First-principles data

Task: estimate the DLPNO-CCSD(T)/CBS//B3LYP-D4 plus ωB97M-V/SMD solvation result for the aq. reaction producing CH<sub>3</sub>COOH + SiH<sub>2</sub>(NH<sub>2</sub>)(OSiH<sub>3</sub>) from CH<sub>3</sub>C(O)OOH + SiH<sub>2</sub>(NH<sub>2</sub>)(SiH<sub>3</sub>) (undissociated molecules at 1 mol/L in pure water, no explicit solvent) (remark: checked against only a few measurements).
Answer: reaction free energy at 25 °C -544.4 kJ/mol

Q: What does PBEsol ΔSCF on r²SCAN+rVV10 geometries give for a C atom (bonded to 2 H and C, and to Hf of the surface) of intact adsorbed C2H4 on fluorinated m-HfO<sub>2</sub>(001) with 7.6 bridging F/nm² (coverage 0.95 per nm²) (remark: its lab check passed, but had no case like this; one of several forms of this termination; the surface is metastable, as it has a lower form)?
A: The C 1s core-level binding energy (CLBE, from the surface's pre-adsorption vacuum level, aligned to one measured peak) is 290.56 eV.

Task: estimate the LAK on r²SCAN geometries result for an In atom (bonded to 5 O; 3.36 Å from the defect) at an O vacancy holding one H (charge +1; as H on metal; the missing O was bonded to 4 In; nearest metals In at 2.3 Å, In at 2.4 Å, In at 2.5 Å, In at 2.6 Å and In at 3.5 Å) in amorphous In<sub>2</sub>O<sub>3</sub> (remark: such values missed their lab check, which had only other elements; a learned potential made the glass).
Answer: QCC C_Q for In-115 -265 MHz

Q: What does PBE0-D3(BJ)/SMD//B3LYP-D4 give for OH⁻-induced Ge–Ge cleavage of GeH<sub>2</sub>(GeH<sub>3</sub>)-GeH<sub>3</sub> in water (cluster model for Ge) (4 further explicit waters, etchant at 1 mol/L, direct path with no adduct) (remark: this method missed its lab check; the change with temperature is unreliable; ωB97M-V's barriers for Ge and SiGe are far above those from measured etch rates)?
A: The lg(k/s⁻¹) per bond from Eyring theory at 80 °C and c(etchant) = 1 mol/L is -4.2.

Q: What does optB86b-vdW on r²SCAN geometries give for a zinc substitutional on carbon (Zn<sub>C</sub>) in hexagonal AlTi<sub>2</sub>C (#194) (remark: not checked against measurements)?
A: The solution energy of Zn relative to bulk Zn and diamond is 5.49 eV.

Task: estimate the CCSD(T)//ωB97X-D3(BJ) result for the electron-induced heterolytic cleavage TiCl<sub>4</sub>(OH<sub>2</sub>) → TiCl<sub>3</sub>(OH<sub>2</sub>)⁺ + Cl⁻ in the gas phase (remark: not checked against measurements; some of this molecule's thresholds have a large triples correction).
Answer: 0 K thermochemical threshold energy 7.27 eV

Task: estimate the HISS result for a Si dangling bond (backed by two Si and one Ge) with N in place of the Si near the interface of HfO2/SiO2 on Si0.5Ge0.5(001) strained to Si (0.6 Å into the Si0.5Ge0.5 from interface 1, the upper (001) face of Si0.5Ge0.5 against SiO2) (remark: one site in one model; one charge is only metastable; the same calculation in HSE06 missed its lab check).
Answer: (-1/-2) charge transition level above the VBM of Si<sub>0.5</sub>Ge<sub>0.5</sub> 1.08 eV

Q: What does PBEsol on rescaled r²SCAN geometries give for interstitial carbon (C<sub>i</sub>) in hexagonal pentatitanium trisilicide (Ti<sub>5</sub>Si<sub>3</sub>) (#193) (most stable site, C next to 6 Ti, C taken from CH4 with release of H2) (remark: not checked against measurements)?
A: The solution energy without ZPE correction is -0.71 eV and the dissolution energy with r2SCAN zero-point correction is -1.26 eV.

Q: What does transition-state theory on RPBE with PBEsol's prefactor give for a single Al adatom at an A step (with a square microfacet), with Ti in every second site of its edge, of Al(111) (remark: the same calculation in r2SCAN+rVV10 missed its lab check on barriers; probably depends on the cell's size; the slab's magnetism may be an artefact; the added element's arrangement is assumed)?
A: The hopping rate per path for step descent at 25 °C is 65000 s⁻¹, the hopping rate per path for step descent at 100 °C is 2.5e+06 s⁻¹, the hopping rate per path for step descent at 250 °C is 1.6e+08 s⁻¹ and the hopping rate per path for step descent at 400 °C is 1.6e+09 s⁻¹.

Task: estimate the HSE06 on r²SCAN geometries result for a Ga atom (with a share of the trapped electrons; neighbours O at 1.92, 1.92, 1.93 and 2.33 Å; nearest metal Ga at 2.41 Å; 1.76 Å from the defect) at an O vacancy (charge 0; the missing O was bonded to 3 Ga and 1 Zn; nearest metals Ga at 1.4 Å, Ga at 1.8 Å, Zn at 2.6 Å, Ga at 2.8 Å and Ga at 3.5 Å) in Ga-Zn-O in the amorphous phase (Ga:Zn at. ratio 5:1) (remark: such values missed their lab check; a learned potential made the glass; includes a lasting rearrangement of the glass).
Answer: ⁷¹Ga C_Q -20.1 MHz and EFG tensor asymmetry 0.55

Task: estimate the r²SCAN+rVV10 result for the band of the symmetric N-C stretch of CH3 bonded to N (3 modes per cell) at the reacting site after the step N-H* + Hf(NMe2)4 → N-Hf(NMe2)3* + HNMe2 on β-Si<sub>3</sub>N<sub>4</sub>(10-10) with 4.5 NH<sub>2</sub>/nm² and 4.5 NH/nm² (1.3 nm² cell) (remark: not checked against measurements; the product may have lower forms).
Answer: surface-normal component of the infrared intensity per cell 50 km/mol

Task: estimate the r²SCAN+rVV10 result for the reaction CaI2* → Ca vacancy + CaI2(g) at a top Ca atom (originally bonded to 7 F) on CaF2(111) (1.52 nm² cell) (remark: not checked against measurements; a state may be metastable).
Answer: energy cost of releasing the etch product from the surface into the gas phase 6.14 eV